First-principles data

When YCd5 (space group Cmmm) is calculated with PBEsol, the cell volume per atom is 22 Å^3/atom.